Computed values

HSE06 gives the (001) surface of LuTaO4 (I41/a) (ending in 2 O over LuTa, from the bulk band edges) an electron affinity of 2.70 eV.

r2SCAN gives beta-beryllium nitride(10-10) surface (terminated by Be2N over Be2N2, from the bulk band edges) an electron affinity of 1.17 eV.

HSE06 gives the (01-11) surface of CuI (P-3m1) (ending in Cu over I, from the bulk band edges) an electron affinity of 2.87 eV. When CuI (F-43m) is measured, the electron affinity is 3 eV.

r2SCAN predicts that triclinic gadolinium pyrosilicate(001) surface (P-1, No. 2) (terminated by O over O and O, from the bulk band edges) has an electron affinity of 2.76 eV.

r2SCAN predicts that the (100) surface of BiScO3 (C2/m) (ending in O over Bi, from the bulk band edges) has an electron affinity of 2.47 eV.

HSE06 predicts that orthorhombic ZnMgS2(100) surface (Pmc2_1, No. 26) (terminated by ZnS over MgS, from the bulk band edges) has an electron affinity of 3.47 eV.

r²SCAN+rVV10 gives tetragonal cadmium diarsenide(110) surface (I4_122, No. 98) (terminated by a half layer of Cd over 2 As, from the bulk band edges) an electron affinity of 3.73 eV.

HSE06 gives rhombohedral Bi6TeO12(21-34) surface (R-3, No. 148) (terminated by 2 O over 2 O and Bi6TeO4, from the bulk band edges) an electron affinity of 2.84 eV.

HSE06 predicts that cubic NbInF6(100) surface (Fm-3m, No. 225) (terminated by F over InNbF4, from the bulk band edges) has an electron affinity of 3.67 eV.

HSE06 gives hexagonal AuLa3SiS7(11-20) surface (P6_3, No. 173) (terminated by a half layer of Au2Si2S2 over S, from the bulk band edges) an electron affinity of 3.70 eV.

HSE06 predicts that rhombohedral CoSnB2O6(01-12) surface (R-3, No. 148) (terminated by a half layer of O over a half layer of B2O2, a half layer of O and CoSn, from the bulk band edges) has an electron affinity of 3.84 eV.

r2SCAN gives the (110) surface of Ti3O3N2 (Cmcm) (ending in 2 N over O, from the bulk band edges) an electron affinity of 4.36 eV.

r²SCAN+rVV10 gives the (010) surface of MgCd3Te4 (Amm2) (ending in Cd2Te2 over MgCdTe2, from the bulk band edges) an electron affinity of 4.17 eV.

r²SCAN+rVV10 gives orthorhombic Ba3Sb4(130) surface (Fdd2, No. 43) (terminated by Sb over Sb and 3 Ba, from the bulk band edges) an electron affinity of 3.30 eV.

r2SCAN gives triclinic SnCuF6(10-1) surface (P-1, No. 2) (terminated by a half layer of F over 2 F and CuSn, from the bulk band edges) an electron affinity of 6.87 eV.

HSE06 predicts that tetragonal Sr2CuO5C(101) surface (I4/m, No. 87) (terminated by Cu2O2 over O, from the bulk band edges) has an electron affinity of 2.43 eV.

r2SCAN predicts that monoclinic FeCa2N2(20-1) surface (C2/m, No. 12) (terminated by Ca over CaN2, from the bulk band edges) has an electron affinity of 1.49 eV.

HSE06 predicts that orthorhombic NiDy2BaO5(010) surface (Immm, No. 71) (terminated by 2 O over BaDy2NiO, from the bulk band edges) (remark: 4f levels left out) has an electron affinity of 2.55 eV.

HSE06 predicts that the (100) surface of KCa(NH2)3 (P21/c) (ending in half a plane of H over half a plane of H and N, from the bulk band edges) has an electron affinity of 0.85 eV.

HSE06 predicts that the (100) surface of antiperovskite Ca3SnO (Pm-3m) (ending in half a plane of Ca2O over CaSn, from the bulk band edges) (remark: The ionisation energy lies outside the usual range, so it may be wrong) has an electron affinity of 1.25 eV.

r2SCAN gives kesterite SnBeCu2Se4(103) surface (terminated by a half layer of Sn over Se, from the bulk band edges) an electron affinity of 4.68 eV.

HSE06 gives the (001) surface of CaB2O(OH)6·2H2O (P-1) (ending in H over H, O (out of OH), H, H (out of OH) and O, from the bulk band edges) an electron affinity of 0.12 eV.

r2SCAN gives monoclinic MgSr2TeO6(31-1) surface (C2/m, No. 12) (terminated by O over O, from the bulk band edges) an electron affinity of 3.31 eV.

HSE06 gives triclinic Sb8Se3S9(01-1) surface (P-1, No. 2) (terminated by 2 S over Se, from the bulk band edges) an electron affinity of 4.54 eV.

r2SCAN predicts that beta-silicon nitride(11-20) surface (terminated by a half layer of N over Si, from the bulk band edges) has an electron affinity of 1.06 eV. In the lab, Si3N4 (amorphous) shows an electron affinity of 2.1 eV.

r²SCAN+U predicts that the (100) surface of LiVO(PO4) (Pnma) (ending in O over O2P, from the bulk band edges) has an electron affinity of 4.66 eV.

r2SCAN gives triclinic Zr3As4O20(010) surface (P-1, No. 2) (terminated by O over O and O, from the bulk band edges) an electron affinity of 7.01 eV.

r²SCAN+U predicts that the (10-1) surface of Pb2CoWO6 (C2/m) (ending in 2 O over O, from the bulk band edges) has an electron affinity of 3.60 eV.

r²SCAN+rVV10 predicts that orthorhombic In2BaSe4(001) surface (Fddd, No. 70) (terminated by a half layer of Ba over Se, In2Se2, Se, Ba and Se, from the bulk band edges) has an electron affinity of 2.31 eV.

HSE06 predicts that rossite CaV2O6·4H2O(011) surface (terminated by H over H (out of OH), OH2 (out of O2H2), O (out of O2H2), H, O (out of OH), OH and Ca, from the bulk band edges) has an electron affinity of 2.23 eV.

r²SCAN+rVV10 gives the (110) surface of Hg3CdS4 (I-42m) (ending in HgCdS2 over Hg2S2, from the bulk band edges) an electron affinity of 5.66 eV.

HSE06 predicts that the (101) surface of Ge2SeS (P21/m) (ending in Ge over Ge, from the bulk band edges) has an electron affinity of 3.60 eV.